Calculated properties

NiCrY2Si2C (Cm) / HSE06 / calculated electronic band gap 0.0 eV
Sc2Zn3 (Cmcm) / r²SCAN / calculated electronic band gap 0.0 eV
PbV2(P2O7)2 (P-1) / HSE06 / calculated electronic band gap 3.2 eV
Am3Fe4SrO12 (Pm) / HSE06 / calculated electronic band gap 0.6 eV
Pb2Pd3S2 (R-3m) / HSE06 / calculated electronic band gap 0.0 eV
UBi2Cs2Se6 (C2/m) / HSE06 / calculated electronic band gap 2.5 eV
Cs4HSeCl (I4mm) / r2SCAN+rVV10 / calculated electronic band gap 2.3 eV
Sn4Ga2Sr (Cmmm) / r²SCAN / calculated electronic band gap 0.0 eV